Computed values

[r²SCAN+SOC] La2Sc2Ge2N (space group I4/mmm, tetragonal): mean density of states in a window of roughly ±0.4 eV centred on EF = 0.625 states/eV per atom
[r²SCAN+SOC] Sc2SbBi (space group Pbcm, orthorhombic), (010)-oriented surface, t_film = 10.8 Å: WF = 4.66 eV
[r²SCAN+rVV10] WS2 (space group Pmn21): mean density of states in a window of roughly ±0.4 eV centred on EF = 0.272 states/eV per atom
[HSE06 hybrid DFT] SrMg5Se6 (space group C2/m): me* = 0.37 mₑ
[DFT (PBEsol)] Rh4Pd (space group Immm, orthorhombic): mean density of states in a window of roughly ±0.2 eV centred on EF = 1.438 states/eV per atom
[r²SCAN+rVV10] Ta2WC3 (space group I4/mmm, tetragonal): mean density of states in a window of roughly ±0.2 eV centred on EF = 0.362 states/eV per atom
[DFT (PBEsol)] KO2Cl (space group Cmcm, orthorhombic), Br_{Cl} center, 1 out of 8: substitution energy E_sub = 0.15 eV
[DFT (PBEsol)] LaPdIn (space group P-62m, hexagonal), (10-10)-oriented surface, t_film = 13.1 Å: WF = 2.87 eV
[MS0] YIn7P8 (space group Fmmm, orthorhombic), closely spaced impurity pair: mean density of states in a window of roughly ±0.4 eV centred on EF = 0.395 states/eV per atom
[SevenNet-0 (machine-learned potential)] HfZrTaSi6 (space group P2, monoclinic), Hf_{Ta}⁰ center, 36-site supercell, all Δμ = 0 relative to the elemental phases: energy of formation = -0.22 eV
[r2SCAN meta-GGA] Mg3La3Au2In (space group P-62m), (10-10) surface, 6.5 Å film: γ_surf = 1.04 J/m²
[DD-RSH-CAM] NaAuO2 (space group Cmcm, orthorhombic): calculated max. energy gap near EF = 4.503 eV, calculated energy separation between the highest filled and lowest empty states = 4.503 eV
[mBEEF] ordered Mg0.75Zn0.25O (space group Imm2, orthorhombic), (100)-oriented surface, t_film = 8.7 Å (remark: doubtful: it includes the strain energy of another functional's geometry): γ_surf = 1.24 J/m²
[HSE06 hybrid DFT] ordered In0.6Al0.4P (space group C2/m, monoclinic), (110)-oriented surface, t_film = 14.1 Å: mean density of states in a window of roughly ±0.2 eV centred on EF = 0.294 states/eV per atom
[LAK] LaMn2Al2C (space group P4/mmm, tetragonal), Va_{La}⁰ center, simulation box of 24 atoms (remark: doubtful): net magnetic moment of the simulation cell (spin only) = 18.43 μ_B
[rMS-RPBEl] YNiCuZn (space group R3m, rhombohedral), (11-20)-oriented surface, t_film = 8.3 Å (remark: doubtful: it includes the strain energy of another functional's geometry): γ_surf = 1.37 J/m²
[DFT-LDA] CsHg2GaSe4 (space group I222, orthorhombic), (001)-oriented surface, t_film = 13.7 Å (remark: doubtful: it includes the strain energy of another functional's geometry): γ_surf = 0.19 J/m²
[HSE06 hybrid DFT] Cu2HgSiSe2Te2 (space group Fmm2, orthorhombic): calculated max. energy gap near EF = 0.722 eV, calculated energy separation between the highest filled and lowest empty states = 0.722 eV
[PBEsol+SOC] NaRhSe2 (space group R-3m, rhombohedral), Ni_{Rh} center, 1 out of 7: net magnetic moment of the simulation cell (spin only) = 1 μ_B, largest atomic spin magnetic moment = 0.566 μ_B, maximum absolute m_orb over all atomic sites = 0.043 μ_B
[optB88-vdW] PdPt3Ge2 (space group Pmc21, orthorhombic), (110)-oriented surface, t_film = 9.9 Å: mean density of states in a window of roughly ±0.2 eV centred on EF = 0.359 states/eV per atom
[DFT (PBEsol)] CePt2 (space group Fd-3m, cubic), Ni_{Pt} center, 1 out of 16: unit cell dimension a = 7.615 Å, mean distance between the dopant and its 6 nearest neighbours = 2.615 Å, ΔV/V (per-atom volumes) = -1.165 %
[DFT (PBEsol)] ordered CdSn0.5Si0.5As2 (space group I-4, tetragonal) (remark: without LO-TO splitting): highest Γ-point phonon frequency = 369 cm-1
[rev-vdW-DF2] LaNiAl4Ge2 (space group R-3m, rhombohedral), Va_{La}⁰ center, simulation box of 32 atoms: mean density of states in a window of roughly ±0.4 eV centred on EF = 0.347 states/eV per atom
[r²SCAN+SOC] Zr2BN (space group Cmcm, orthorhombic), (001)-oriented surface, t_film = 6.4 Å (remark: doubtful: it includes the strain energy of another functional's geometry): γ_surf = 2.57 J/m²